CaYCdAg (space group F-43m, cubic) | TPSS | formation energy -0.28 eV per atom
Al2GeTe (space group I-42d, tetragonal) | DFT (PBEsol) (remark: doubtful) | mean electronic relative permittivity 11.87 | long-wavelength refractive index (mean over directions) 3.445
AuBr3 (space group P-1, triclinic), at 3 GPa | HSE06+D3 | calculated band gap 1.53 eV
alpha-quartz SiO2, +1.5% uniaxial strain along [0001], other dimensions held | HSE06+BSE | binding energy of the lowest direct exciton 1.163 eV | refractive index at 589 nm with excitons 1.596; vs measured: unstrained SiO2 (quartz, P3121): refractive index = 1.55 (rounded); unstrained SiO2 (α-quartz, P3121): exciton binding energy = 0.6 eV (single crystal, approximate, absorption edge minus first exciton peak)